DFT results

Calculations on Na9Ga4 (Cmcm, #63) with DFT (r2SCAN) yield a V/N of 25.8 Å³/atom. With HSE06@PBE, we obtain for a sheet of In4TeSeS2 (-1% uniaxial strain in its plane, at right angles to a shortest lattice vector) (remark: doubtful) an E_vac − E_CBM of 4.18 eV. Calculations on MnFe3Ge8 (C222) (+2% uniaxial strain along [010], other dimensions held) with DFT (LDA) yield a density of states within about 0.4 eV of the Fermi energy of 0.589 states/eV per atom, a spin polarisation of the electronic states near the Fermi level of -19.68 %, a maximum site-projected spin moment of 1.197 μB, an E(ε) − E(0) of 4.743 meV atom⁻¹ and a uniaxial stress (tension positive) of 5.581 GPa. Calculations on CdZn5S4Se2 (P3m1, #156) (-0.8% uniaxial strain along [1-100]) with DFT (PBE) yield a hole effective mass mh* harmonically averaged over directions of 0.353 mₑ, an E(ε) − E(0) of 0.354 meV atom⁻¹ and a uniaxial stress (tension positive) of -0.615 GPa. With MACE-MPA-0 (machine-learned potential), we obtain for MoFeB2 (Pmc21) a V/N of 9.3 Å³/atom. Calculations on a sheet of Bi2Te3 (+0.75% biaxial strain in its plane) with DFT (PBE) (remark: without LO-TO splitting) yield a maximum zone-center phonon frequency (no LO-TO splitting) of 139 cm⁻¹. With DFT (PBE), we obtain for CuNi2O3 (P-3m1, #164) a density of states within about 0.2 eV of the Fermi energy of 0.433 states/eV per atom and a maximum site-projected spin moment of 1.318 μB. With DFT (PBEsol), we obtain for Ru4BiP (P4mm, #99) a density of states within about 0.2 eV of the Fermi energy of 0.944 states/eV per atom. Calculations on Li2AgP (P6_3/mmc, #194) (at 3 GPa) with LDA (VWN) yield a density of states within about 0.2 eV of the Fermi energy of 0.075 states/eV per atom. Calculations on GaAlO3 (Pm-3m, #221) with MACE-MPA-0 (machine-learned potential) yield an isotropic aggregate VP of 7.257 km/s, a polycrystalline shear wave velocity of 3.921 km/s and a Debye characteristic temperature from elastic data of 600.2 K. With PET-OMat-S (machine-learned potential), we obtain for BaSrTi2O6 (P4/mmm, #123) (-1.5% biaxial strain in the (001) plane) a V/N of 12.4 Å³/atom. With vdW-DF2, we obtain for BaTe3 (P-421m) a Hill-averaged shear modulus GH of 13.56 GPa, a VRH-averaged elastic modulus E of 34.82 GPa, an elastic stiffness c11 of 39.66 GPa, an elastic stiffness c12 of 26.59 GPa and an elastic stiffness c13 of 15.81 GPa.